Simulation summary

| Compound | Space group | Case | Method | Remark | Result |
|---|---|---|---|---|---|
| gas-phase protolysis NbCp(CO)4 + HI → NbI(CO)4 + CpH | - | - | ωB97M-V//ωB97X-D3(BJ) | - | quantum tunnelling correction factor at 100 °C from the Eckart model for the highest transition state 1; quantum tunnelling correction factor at 200 °C from the Eckart model for the highest transition state 1; quantum tunnelling correction factor at 300 °C from the Eckart model for the highest transition state 1; quantum tunnelling correction factor at 400 °C from the Eckart model for the highest transition state 1 |
| reaction Ti(N(CH3)2)2Cl2* + SiCl3* → Ti(N(CH3)2)2Cl* + SiCl4* on Si-terminated C49-TiSi2(021) (axes a < c < b) | - | - | optB88-vdW//rev-vdW-DF2 | this method puts whole depositions too far uphill | reaction energy with each species adsorbed separately 0.79 eV |
| amorphous In-Ga oxide (In:Ga = 1:5) | - | O atom (bonded to 3 Ga; 2.66 Å from the defect) at an O vacancy with two H 4.0 and 5.8 Å away (charge +2; as one H on metal and a hydroxyl; the missing O was bonded to 3 Ga; the metals nearest to the vacant site are Ga at 2.1 Å, Ga at 2.2 Å, Ga at 2.6 Å, Ga at 2.8 Å and Ga at 3.0 Å) | r2SCAN | such values missed their lab check; a learned potential made the glass; includes a lasting rearrangement of the glass | oxygen-17 quadrupolar coupling C_Q 5.83 MHz; EFG asymmetry parameter η 0.14 |
| beta-gallium oxide | C2/m | cobalt-for-gallium substitution, 6-fold O-coordinated Ga site, mean distance 2.00 Å, total magnetic moment 2 μB for q = 0 and 3 μB for q = -1, metastable configuration for q = 0 | r2SCAN | a lower electronic state was found; this method missed its lab check | transition level ε(1-/0) measured from the VBM 1.81 eV; transition level ε(1-/0) measured down from the CBM 1.21 eV |
| C dangling bond (backed by three C, a C on a Si site of the top layer) with added NH2 near the interface of SiO2 on the polar faces of 4H-SiC (model 4) | - | depth 1.1 Å in the 4H-SiC, SiO2 on Si-face (0001), interface 1 | r2SCAN | one site in one model; the site was built around H, so may be tight; a lower structure may be missing; its depth differs with its charge; not checked against measurements | binding energy (positive if bound) relative to a free NH2 radical, charge 0 before and after 3.22 eV; binding energy (positive if bound) relative to a free NH2 radical (Fermi level at mid-gap of 4H-SiC) 3.22 eV; binding energy (positive if bound) relative to a free NH2 radical (Fermi level at the CBM of 4H-SiC) 3.22 eV |
| β-Si3N4(10-10) (NH2: 4.5 nm⁻², NH: 4.5 nm⁻²) | - | band of the scissor of NH2 bonded to Si (2 modes per cell) at the reacting site before the step N-H* + SiMe3(NMe2) → N-SiMe3* + HNMe2, cell covering 1.3 square nanometres | PBEsol | not checked against measurements; rough, from few k-points | total in-plane IR intensity per cell (both components added) 15 km/mol |
| diffusion of the interstitial O along the Σ3 (112)[1-10] symmetric tilt grain boundary in CsCl-type RuAl | - | - | r2SCAN | not checked against measurements | [1-10] migration barrier 1.39 eV; [11-1] migration barrier 1.99 eV; minimum migration barrier over directions, relative to the bulk value -0.21 eV; migration barrier in the easiest direction minus the bulk's, plus the segregation energy -0.81 eV |
| corundum (alumina) | - | carbon-for-aluminum substitution next to a magnesium-for-aluminum substitution, charge -1, C1 symmetry, atom: the defect's C, with 3 O as neighbours | r2SCAN | - | largest wavenumber from the one-atom partial Hessian (rest of the lattice frozen) 986 1/cm; Einstein wavenumber along the intermediate principal axis (all other atoms fixed) 903 1/cm; lowest principal Einstein frequency of the atom with the rest of the lattice held fixed 582 1/cm |
| MgO | Fm-3m | B on Mg's site next to Na on Mg's site, charge -1, spin 1/2, about Cs symmetry, nucleus: O with 5 Mg at 1.96 to 2.05 Å, 2.76 Å from the atom with the most spin | HSE06 | - | ¹⁷O hyperfine coupling (Axx + Ayy + Azz)/3 -39.6 MHz; electron–nuclear dipolar coupling constant T for ¹⁷O (A∥ = A_iso + 2T) -4.01 MHz; nuclear quadrupole coupling constant of ¹⁷O 1.56 MHz; EFG asymmetry parameter η 0.11; net unpaired spin inside the atomic Voronoi polyhedron 0.037 electrons; s-orbital spin population in the atom's PAW sphere 0.004 electrons |
| non-crystalline In2O3 | - | O atom (bonded to 4 In; 3.19 Å from the defect) at an O vacancy holding one H (charge +1; as H on metal; the missing O was bonded to 4 In; nearest metals In at 2.0 Å, In at 2.1 Å, In at 2.2 Å, In at 2.9 Å and In at 3.5 Å) | HSE06 on r²SCAN geometries | such values missed their lab check; a learned potential made the glass | oxygen-17 quadrupolar coupling C_Q 5.71 MHz |
| m-zirconia | - | fluorine-for-oxygen substitution next to a fluorine-for-oxygen substitution, charge +1, spin 1/2, on the O site with 3 Zr at a mean 2.09 Å and the O site with 3 Zr at a mean 2.09 Å, about C1 symmetry, nucleus: Zr with 7 O at 2.05 to 2.25 Å, 3.34 Å from the atom with the most spin | DD-PBE0 on HSE06 geometries | - | net unpaired spin inside the atomic Voronoi polyhedron 0.032 electrons |
| gaseous FeI(CO) | - | name: carbonyliodoiron | binary-encounter-Bethe (BEB) theory on G0W0 levels//ωB97X-D3(BJ) | not checked against measurements | maximum total electron-impact ionization cross section 12.0 Å²; E(σ_max) for electron-impact ionization 76 eV |
| Cl substituting for Mo at the coincidence interface of tetragonal MoSi2(110) with bcc Ta(110) | - | substituting on the most compressed Mo site, one solute atom per 1.06 nm², matched at 3:7 surface cells, rotated by 24.7°, Ta strained by 1.4% and -3.1% | r2SCAN | not checked against measurements; an idealized interface, with no sites tried inside the Ta; a lower, rearranged form isn't counted | E_seg relative to a substitutional site in bulk MoSi2 (negative if bound) -0.27 eV |
| glassy InGaZnO4 | - | reaction Zn-O + H2S → Zn-SH + H-O of one molecule with one Zn-O bond, at one 2 Å bond picked for a low transition state, with the attacked Zn bonded to 4 O, and the leaving O to 1 Ga, 2 Zn and 1 In at angles of 111°, 120° and 122° to the bond | r²SCAN+rVV10 | a learned potential made the glass; other bonds change too | ΔE_ZPE (free gas + empty glass → pre-reactive complex) 0.11 eV |
| gallium nitride | - | manganese-for-gallium substitution next to a silicon-for-gallium substitution, charge state 0, Cs symmetry | HSE06 at r²SCAN's lattice | - | mean Si–N distance (defect Si to 4 N neighbours) 1.777 Å |
| single Co adatom on the Ru(0001) surface alloy with 25 at.% Ti in the outermost layer | - | - | r²SCAN+rVV10 | this method missed its lab check on metal adatoms; the added element's arrangement is assumed | energy of adsorption from the free atom (negative for stable adsorption) -4.371 eV |
| Pd adatom on freestanding monolayer 1T-SnSe2 | - | - | r²SCAN+rVV10 | - | equilibrium charge state at midgap 0.00 e |
| gas-phase protolysis Sc(Me-amd)Cp2 + N2H4 → Sc(NH2NH)Cp2 + HMe-amd | - | HMe-amd: N,N'-dimethylacetamidine, Me-amd: N,N'-dimethylacetamidinate | ωB97X-D3(BJ) | - | length of the new scandium–nitrogen bond in the first reaction product 2.07 Å; Mayer bond index for the Sc-N bond formed in the first product 1.40; charge on Sc in the first product from Hirshfeld population analysis 0.41 e; H–N internuclear separation for the new bond in the second-listed product 1.00 Å; Mayer bond index for the H-N bond formed in the second product 0.97 |
| IrAl | Pm-3m | randomly placed F atoms on Ir sites, 11.8 per 100 lattice sites, or 24% of the Ir sites | PBEsol | the lattice partly rebuilt itself on relaxing; not fully relaxed | ρ_calc 11.0 g/cm^3; (V − V_perfect)/V_perfect at equal number of lattice sites (uncertainty ≥ 0.5 pp) 0.7 % |
| aluminum nitride | - | scandium-for-aluminum substitution next to a native nitrogen interstitial, charge 0, spin 1/2, about Cs symmetry, nucleus: Al with 4 N at 1.87 to 1.90 Å, 4.49 Å from the atom with the most spin, mean of 2 alike | PBEsol on HSE06 geometries | - | quadrupole coupling constant CQ(²⁷Al) 2.02 MHz; net unpaired spin inside the atomic Voronoi polyhedron 0.007 electrons |
| H-terminated Ge(100)-(2×1) (one H per dimer atom) | - | adsorbed product of the step Ge-H* + MgCp2 → Ge-Mg(C5H5)* + CpH, adsorbed at an areal density of 0.78/nm² | r²SCAN on r²SCAN+rVV10 geometries | the product may have lower forms | adsorption-induced vacuum level shift ΔE_vac (relative to the surface without adsorbate) -0.31 eV |
| otherwise adsorbate-free Si0.5Ge0.5(001) 2×1 surface, epitaxially strained to Si (−2.0%) | - | reaction NH* → N* + H* (decomposition of an adsorbed fragment; the group's H moves to a surface Ge atom that is bonded to its site) bridging neighbouring atoms of two dimers in one row (Si and Si), cell cross-section 2.36 nm² parallel to the surface | transition-state theory on r²SCAN+rVV10 | this method missed its lab check on barriers; one random arrangement of the alloy; the surface rearranged as it relaxed | log10 of the rate constant in s⁻¹ at 400 °C -1.2; log10 of the rate constant in s⁻¹ at 600 °C 2.1; log10 of the rate constant in s⁻¹ at 800 °C 4.2; log10 of the rate constant in s⁻¹ at 1000 °C 5.6 |
| the gas-phase protolysis NbCl4I + HI → NbCl3I2 + HCl | - | - | PW6B95-D3(BJ)//ωB97X-D3(BJ) | the same calculation in ωB97M-V missed its lab check on activation energies | enthalpic barrier at 298 K from infinitely separated reactants along the singlet reaction path 18.9 kJ mol⁻¹ |
| vanadium nitride | P-6m2 | interstitial tantalum (Ta(i)) diffusion | r2SCAN | not checked against measurements; a lower path may be missing | migration barrier within the (001) plane 3.45 eV; transition-state solution energy of Ta, highest saddle, vs. elemental bulk Ta 13.19 eV |
| SiH2SiH2SiH2* dissociation to SiH2SiH2* + SiH2* on Mo5Si3(110)-Si | - | - | optB88-vdW//rev-vdW-DF2 | the same calculation in rev-vdW-DF2 missed its lab check; the saddle has no imaginary mode on a rigid slab | intrinsic activation energy of the surface step, from the adsorbed reactant 1.05 eV |
| clean β-Mo2N (001) surface | - | ordered monolayer of the amine C8H19N (R-NH2 → RNH2*, R = octyl), molecules packed at 3.69 per nm², 2 to a cell | BEEF-vdW on rev-vdW-DF2 geometries | this kind of calculation missed its lab check; r2SCAN+rVV10's magnetism here may be an artefact; such changes were mostly too negative | ΔΦ -2.08 eV |
| Al(CH3)3F* fragmentation step giving Al(CH3)2F* + CH3* on an Mo(321) slab | - | - | harmonic transition-state theory on rev-vdW-DF2 | this method missed its lab check on barriers; a bond is so stretched that an adsorbate may be little more than its pieces | log10 kf(200 °C) in s⁻¹ 12.7; log10 kf(300 °C) in s⁻¹ 12.8; log10 kf(400 °C) in s⁻¹ 12.8 |
| aqueous oxidation of the Si-H bond of Si(OSiH3)2(SiH3)-H (a cluster model of silicon's native oxide) by peracetic acid with HF | - | 3 extra explicit H2O, preassociated etchant at 1 mol/L, multistep oxidation | PBE0-D3(BJ)/SMD//B3LYP-D4 | this method missed its lab check | free energy of activation ΔG_act (25 °C, max. rise from reactants or any prior minimum) 87.6 kJ mol⁻¹; log10 k (Eyring, per bond, k in s⁻¹, 25 °C, 1 M preassociated etchant) -2.6 |
| non-crystalline Ga-Zn oxide of metal composition Ga:Zn = 1:5 | - | Ga atom (neighbours O at 1.81, 1.86, 1.91, 2.07 and 2.15 Å; nearest metal Ga at 2.79 Å; 2.67 Å from the defect) at interstitial H (charge +1; as a hydroxyl; nearest metals Zn at 2.5 Å, Zn at 2.5 Å, Ga at 2.7 Å, Zn at 2.9 Å and Zn at 3.3 Å) | LAK on r²SCAN geometries | such values missed their lab check; a learned potential made the glass | ⁷¹Ga quadrupole coupling C_Q (eQV_zz/h) 23.7 MHz; EFG asymmetry parameter η 0.30 |
| α-cristobalite SiO2(101) surface with 4.9 single silanol groups per nm² | - | Co atom (in CoHO2; bonded to O, and to 2 O of the surface) of the adsorbed product of the step O-Co(C5H5)* + H2O2 → O-Co(OOH)* + CpH (earlier: CoCp2 binds at O-H and loses Cp as CpH), adsorbed at an areal density of 0.61/nm² | PBEsol ΔSCF on r²SCAN+rVV10 geometries | its lab check passed, but had no case like this; its calibration, in a metal, may not carry over; the product may have lower forms; less sure, as electrons probably drifted into a level that the hole pulls down; about the mean of a spin-split line; functionals disagree widely; less sure for a transition metal in a compound | BE(Co 2p3/2) relative to E_vac of the surface prior to adsorption (single-line experimental calibration) 786.29 eV |
| gaseous WO2(CH3O)2 | - | - | ωB97X-D3(BJ) | - | μ 3.42 D |
| HfO2 | Pca21 | C on O's site next to Si on Hf's site, charge +4, at a 4-fold site of O, C1 symmetry, atom: the defect's C, with 2 O and 1 Si as neighbours | r2SCAN | - | on-site IFC along the stiffest principal axis (rest of the lattice fixed) 64.7 eV/Å²; intermediate principal value of the onsite force-constant tensor Φii (all other atoms clamped) 60.0 eV/Å²; on-site force constant along the softest direction (all other atoms fixed) 15.6 eV/Å² |